{"compound": "low-density amorphous InGaZnO4 (5.24 g/cm³)", "system": "O atom (neighbours Zn at 1.91 Å (which has 4 O), In at 2.06 Å (5 O), In at 2.10 Å (5 O); 2.82 Å from the defect) at interstitial H (charge -1; as H on metal; nearest metals Zn at 1.6 Å, In at 2.0 Å, Ga at 2.9 Å, Ga at 3.1 Å and In at 3.3 Å)", "method": "LAK ΔSCF on r²SCAN geometries", "remark": "not checked against measurements; a learned potential made the glass; usually not the lowest form at this charge; without the cell's charged background, about 0.2 eV higher per unit of positive charge", "core-level O 1s binding-energy shift (relative to its element's mean in the defect-free film) [eV]": -1.51}
{"compound": "H–Si(111) (one H on each surface Si)", "system": "ordered monolayer of the alkene C8H8 (Si-H* + R-CH=CH2 → Si-CH2CH2R*, R = phenyl), 5.21 molecules per square nanometre, with 2 in the computational cell", "method": "rev-vdW-DF2", "remark": "this kind of calculation missed its lab check; such changes were mostly too negative", "change in work function on coating (the step in the vacuum level, with no band bending) [eV]": -0.72}
{"compound": "thermal ALD of Ru on Ru(0001) from [RuCl2(CO)3]2, then O3, then H2", "system": "doses: 10 Pa for 2 s then 100 Pa for 10 s then 100 Pa for 10 s, with 5 s purges", "method": "a mean-field microkinetic model on optB88-vdW//rev-vdW-DF2 (worse than guessing on published processes)", "remark": "this model missed its lab check; the model has no sink for the precursor's carbon, so any that stays limits growth; unlimited, CVD-like growth from an endless supply of gas, with solid RuO2 favoured", "net Ru growth per cycle (400 °C) [atoms/nm²]": 12}
{"compound": "CO on an initially clean (010) face of NiSi, orthorhombic Pnma cell, shortest axis b", "system": "0.89 intact molecules per nm²", "method": "r²SCAN+rVV10", "remark": "the thin slab distorts; the surface is metastable, as it has a lower form", "deformation energy of the surface [eV]": 0.18, "deformation energy of the adsorbate [eV]": 0.01, "interaction energy of the deformed adsorbate and surface [eV]": -1.65, "nonlocal dispersion term of the adsorption energy [eV]": -0.13, "zero-point energy change on adsorption [eV]": 0.07, "highest harmonic wavenumber of the adsorbate [cm-1]": 2078}
{"compound": "amorphous SiO2 surface with an OH density of 4.1 nm⁻²", "system": "dichlorobis(cyclopentadienyl)hafnium adsorbed on a full inhibitor layer of (dimethylamino)trimethylsilane (bound by SiMe3(NMe2) + H* → SiC3H9* + C2H7N; 2.8 per nm²), 1.45 nm² supercell", "method": "r²SCAN+rVV10", "remark": "one patch of a glass that a learned potential made; the slab has a lower form", "shortest distance from the molecule's Cl to an inhibitor's H [Å]": 2.82, "height of the precursor's Hf above the undisturbed layer's top heavy atom [Å]": 2.1, "net Bader charge of the adsorbed molecule [e]": 0.01}
{"compound": "titanium at a Σ19 [1-10](116) symmetrical tilt grain boundary in body-centered cubic molybdenum", "system": "1.63 solute atoms/nm²", "method": "DFT-r2SCAN", "remark": "this method missed its lab check", "segregation energy from its most stable site in bulk Mo (negative if bound) (most stable site) [eV]": -0.10}
{"compound": "tetragonal (P42/nmc) Hf0.5Zr0.5O2 with Al on 12.5% of the cation sites, Ge on 6.25% of the cation sites and compensating vacancies on 3.12% of the O sites", "system": "stress-free, one quasi-random Hf13Zr13Al4Ge2O62 cell", "method": "DFT-HSE06", "remark": "not checked against measurements; the tetragonal cell is distorted, and is tetragonal only on average", "shortest edge of the pseudocubic cell [Å]": 5.022, "middle edge of the pseudocubic cell [Å]": 5.028, "longest edge of the pseudocubic cell [Å]": 5.192}
{"compound": "amorphous Si3N4 with 4.3 NH2 and 4.3 NH per 100 Å² of surface", "system": "MoOF4 adsorbed on a full inhibitor layer of acetylacetone (enol) (bound by Hacac + NH2* → C5H7O2* + NH3; 3.4 per nm²), 1.16 nm² supercell", "method": "transition-state theory on HSE06-D3(BJ)//r²SCAN+rVV10", "remark": "not checked against measurements; one patch of a glass that a learned potential made; the slab has a lower form; with estimated vibrations", "Arrhenius activation energy of molecular desorption (400 °C) [eV]": 1.12, "log10 of the rate constant of molecular desorption in s⁻¹ (250 °C)": 5.0, "log10 of the rate constant of molecular desorption in s⁻¹ (400 °C)": 7.5, "log10 of the rate constant of molecular desorption in s⁻¹ (550 °C)": 9.0}